According to HISS, interstitial oxygen near the interface between amorphous Al2O3 and the underlying amorphous SiO2 (distance to interface 2 = 0.1 Å, in a-SiO2, local coordination 1 Al + 1 O at q = +1, 3 Al at q = -2) (remark: one site in one model; not converged with the cell's size; the same calculation in HSE06 missed its lab check) has a transition level above valence band of amorphous Al2O3 (+1/0) of 2.03 eV.
At the DFT-HSE06 level, the oxygen vacancy near the interface between Al2O3 and In-terminated InP(001) (0.1 Å into the amorphous Al2O3 from interface 1, the upper cation-terminated (001) face of InP against Al2O3, at a site bonded to 1 Al + 2 In) (remark: one site in one model; one charge is only metastable; includes a wider rearrangement of the stack; a charge may be bound only by the small cell; this method missed its lab check) shows a transition level above valence band of amorphous Al2O3 (-1/-2) of 3.86 eV and a transition level below conduction band of amorphous Al2O3 (-1/-2) of 1.58 eV.